DFT results

r2SCAN+rVV10 run on hexagonal AsBBa₃O₃ (space group P6₃/mmc, no. 194) finished: volumetric mass density = 4.99 g/cm^3, energy relative to competing phases = -43 meV per atom, atomisation energy per atom = 5.65 eV atom⁻¹
DFT (r2SCAN) run on Hf2Te (space group C2/m) finished: volumetric mass density = 11.15 g/cm^3, energy relative to competing phases = 18 meV per atom, atomisation energy per atom = 5.56 eV atom⁻¹, DOS at the Fermi level = 0.59 per eV per atom